r2SCAN meta-GGA run on amorphous Ga-Zn-O with Ga:Zn = 2:1, Ga atom (neighbours O at 1.85, 1.93, 1.93, 1.98 and 2.10 Å; nearest metal Ga at 2.83 Å; 5.07 Å from the defect) at an O vacancy holding one H (charge 0; as H on metal; the missing O was bonded to 2 Ga and 1 Zn; nearest metals Ga at 1.8 Å, Ga at 2.1 Å, Zn at 2.4 Å, Ga at 3.6 Å and Ga at 3.6 Å) (remark: not checked against measurements; a learned potential made the glass; it may ionize in a larger cell; this method's Ga and In couplings were 30 to 70% too small in two measured radicals; the isotropic part lacks core polarization; this form is never the stable one in HSE06) finished: ⁶⁹Ga isotropic hyperfine coupling constant = 140 MHz, ⁶⁹Ga principal HFCC (smallest in magnitude) = 138 MHz, principal value of A(⁶⁹Ga) with the second-largest magnitude = 138 MHz, ⁶⁹Ga HFC tensor principal value of greatest magnitude = 144 MHz
r2SCAN meta-GGA run on amorphous In-Ga-O with In:Ga = 1:5, Ga atom (neighbours O at 1.89, 1.92, 2.02 and 2.04 Å; nearest metal Ga at 3.08 Å; 1.86 Å from the defect) with the most spin in its sphere at an O vacancy (charge +1; the missing O was bonded to 1 In and 2 Ga; nearest metals Ga at 1.9 Å, In at 2.2 Å, Ga at 2.4 Å, Ga at 3.4 Å and Ga at 3.7 Å) (remark: not checked against measurements; a learned potential made the glass; this method's Ga and In couplings were 30 to 70% too small in two measured radicals; the isotropic part lacks core polarization; this form is never the stable one in HSE06) finished: ⁶⁹Ga isotropic hyperfine coupling constant = 2022 MHz, ⁶⁹Ga principal HFCC (smallest in magnitude) = 1964 MHz, principal value of A(⁶⁹Ga) with the second-largest magnitude = 1967 MHz, ⁶⁹Ga HFC tensor principal value of greatest magnitude = 2135 MHz